Computed values

NiPtFe2 (Pmmm), ε_biax = +4.5% in the (010) plane, all other strains zero | PBEsol | electronic density of states near the Fermi level (within about 0.2 eV): 0.772 states/eV per atom | Fermi-surface average of vF: 3.577 10⁵ m/s | degree of spin polarisation around EF: -57.18 % | maximum local spin moment: 2.861 μ_B | E_strained − E_unstrained: 64.60 meV per atom | average in-plane normal stress (+ tensile, − compressive): 16.81 GPa
Al6Ni2Co (P-3m1) | LDA | electronic density of states near the Fermi level (within about 0.2 eV): 0.556 states/eV per atom